First-principles data

monoclinic zirconia (space group P2₁/c), interstitial C, spin state with total moment 0 μB for defect charge +2 and 1 μB for defect charge +1
functional: HSE06
remark: one charge is never the lowest (negative U); from an extrapolated curve; such barriers missed their lab check, and real ones can be far lower
classical capture barrier from the configuration-coordinate curves (electron capture at charge +2): 0.04 eV

non-crystalline In-Zn oxide of metal composition In:Zn = 1:2, O atom (of those within 4 Å) whose 1s level changes most at an O vacancy holding one H (charge +1)
functional: r2SCAN ΔSCF
remark: not checked against measurements; a learned potential made the glass; some sites include a lasting rearrangement of the glass
scatter (1σ) of the core-level O 1s binding-energy shift (over 21 sites): 0.29 eV

p(2×2) asymmetric-dimer phase of clean Si₀.₅Ge₀.₅(100), surface Si atom (bonded to 3 Ge, and to C of the adsorbate; 0.4 Å below the adsorbate-free surface's top heavy atom) beside reacted InMe3 (split into CH3In (on Ge and Si), CH3 (on Ge) and CH3 (on Si)), adsorbed at an areal density of 0.82/nm²
functional: r2SCAN ΔSCF on r2SCAN+rVV10 geometries
remark: its lab check passed, but had no case like this; one random arrangement of the alloy; other products may be lower
core-level Si 2p3/2 binding energy (from the vacuum level of the adsorbate-free surface, calibrated to one measured line): 104.33 eV
core-level Si 2p3/2 binding-energy shift (relative to the substrate's own line): 0.12 eV
initial-state part of the Si 2p3/2 shift (relative to the substrate's own line): -0.04 eV
final-state (screening) part of the Si 2p3/2 shift (relative to the substrate's own line): 0.16 eV

molybdenum mononitride (space group Pnma), Os solute, chemical potentials bounded by the elemental phases or spontaneous vacancy formation, competing compounds not considered
functional: RPBE on r2SCAN geometries
remark: the same calculation in r2SCAN missed its lab check; the perfect host can distort, which makes this less sure; this route is in doubt
equilibrium activation energy of diffusion by Mo vacancies, from its most stable site (Mo-rich): 3.05 eV
equilibrium activation energy of diffusion by Mo vacancies, from its most stable site (N-rich): 2.62 eV

Br-substituted a-Al₂O₃ (initially bare, 0.9 O nm⁻² replaced, 2 Br for each), reaction O(surface) + 2 HBr(g) → 2 Br(surface) + H2O(g), surface unit cell of 1.11 nm²
functional: rev-vdW-DF2//r2SCAN+rVV10
remark: not checked against measurements; a rebuilt layer, which a real surface needn't reach; one patch of a glass that a learned potential made
mean reaction energy (from zero up to this coverage): -1.99 eV

Mg-for-Ga substitution at the (112̄0) 180° domain wall of wurtzite-structure GaN, one defect of charge -1 per 114 Å² of armchair inversion boundary
functional: PBEsol on r2SCAN+rVV10 geometries
remark: not checked against measurements; uncorrected for its images' field, which can attract the wall
binding energy to the wall (positive if they attract): 0.030 eV
size of its energy difference between the two domains: 0.000 eV

sphalerite-type ZnS(110) with a 2:1 mix of molecular and dissociated (SH + H) H₂S, totaling one molecule per surface Zn, band of the rock of CH3 bonded to Si (the highest in wavenumber of 3 such; 3 modes per cell) at the reacting site after the step S-H* + SiMe3(NMe2) → S-SiMe3* + HNMe2, 1.2 nm² supercell
functional: PBEsol
remark: the product may have lower forms
harmonic wavenumber (intensity-weighted mean): 831 cm-1

monoclinic hafnium oxide, complex of Sn at the Hf position and Ta at the Hf position, total magnetization (μB): 0 for q = -1, 1 for q = -2, metastable minimum for q = -1
functional: HSE06
remark: such values missed their lab check
relaxation energy (charge -1, from the geometry of charge -2): 0.88 eV
Huang Rhys factor (charge -1, from the geometry of charge -2): 17
effective phonon energy (charge -1, along the -1/-2 configuration coordinate): 42 meV
relaxation energy (charge -2, from the geometry of charge -1): 0.84 eV
Huang Rhys factor (charge -2, from the geometry of charge -1): 17
effective phonon energy (charge -2, along the -1/-2 configuration coordinate): 40 meV

ruthenium (0001) (clean starting surface, added fluorine coverage 1.3 nm⁻²), recoil ejection of F from the surface, F knocked outward at 0° to the surface normal, no atom higher, 3 F-Ru bonds to the substrate, 0.76 nm² supercell at 0 K
functional: PBEsol on r2SCAN geometries
remark: the same calculation in r2SCAN missed its lab check on differences between elements' cohesive energies
frozen-atom removal energy (to take neutral F far away with every atom frozen): 4.53 eV

rutile tin dioxide, complex of N at the O position and Zn at the Sn position, lowest-energy configuration for each charge state
functional: r²SCAN
remark: not checked against measurements
relaxation volume (charge +3, Fermi level at the valence band top): 7.5 Å³
relaxation volume (charge +3, Fermi level at the conduction band bottom): 33.2 Å³
slope of the formation energy with tensile biaxial strain in the (001) plane (charge +3, Fermi level at the valence band top): -114 meV/%
slope of the formation energy with tensile strain under uniaxial stress along [100] (charge +3, Fermi level at the valence band top, minimum over orientations): -43 meV/%
slope of the formation energy with tensile strain under uniaxial stress along [100] (charge +3, Fermi level at the valence band top, maximum over orientations): -3 meV/%

the aqueous conversion of [Pb(C2H7NO)(OH)]⁺ (distorted trigonal pyramidal, singlet, ligand bound by 1 alcohol OH and 1 amine N, protonated at coordinated alcohol O) to [Pb(C2H7NO)(OH)(H2O)]⁺ (trigonal pyramidal, singlet, ligand bound by 1 amine N, protonated at alcohol O), balanced by liquid water; ligand, in any protonation state: ethanolamine
functional: LC-ωPBE-D3(BJ)/SMD//B3LYP-D4 with no outer waters
remark: not checked against measurements
standard Gibbs energy change at 25 °C: 10.6 kJ/mol

the reaction Me-amd* + NH3* → HMe-amd* + NH2* on Co(0001), HMe-amd: N,N'-dimethylacetamidine, Me-amd: N,N'-dimethylacetamidinate
functional: rev-vdW-DF2
N-H distance in the transition state (breaking bond): 1.48 Å
N-H distance in the transition state (forming bond): 1.16 Å
magnitude of the transition state's imaginary frequency (rigid slab): 382 cm-1
net Bader charge on the adsorbate in the transition state: -0.69 e
zero-point correction to the forward barrier: -0.13 eV